Calculations on GaMg2SbO6 (R3) with HSE06 hybrid DFT yield a computed band gap of 4.46 eV.